Computed values

sX-LDA gives a sheet of Hf2Pt2S3Se5 (Cm) (2 layers) (remark: doubtful) an ionization energy of 5.99 eV. HISS gives the (110) facet of Sc4SbBi3 (P2/c) (10.6 Å slab) an ionization energy of 4.39 eV. DFT (LDA) predicts that a sheet of Cr2Se2ClI (Pmm2) (1 layer) (remark: doubtful) has an ionization energy of 6.24 eV. sX-LDA gives the (100) surface of KSnH (Ama2) (11.7 Å film) an ionization energy of 3.01 eV. hybrid DFT (HSE06) gives a 2D form of ordered Zr0.5Ti0.5I2 an ionization energy of 4.29 eV. hybrid DFT (HSE06) gives the (010) surface of In2CrTeO8 (Cmmm) (6.9 Å film) (remark: doubtful: this k-mesh is coarse for a metal) an ionization energy of 8.26 eV. DFT (LDA) predicts that the (100) surface of RbMgAgTe2 (I-4m2) (9.0 Å film) has an ionization energy of 4.50 eV. DFT (r2SCAN) gives the (100) facet of Li4CuNBr2 (Immm) (7.3 Å slab) an ionization energy of 3.57 eV.